Formula  Space group  Functional  Remark  Excess enthalpy over a mechanical mixture of Immm Ti3C2N and Immm V3C2N [meV per atom]
Ti2VC2N  C2/m  RPA@r²SCAN  doubtful: the cell and its end members may not have kept one structure  8.186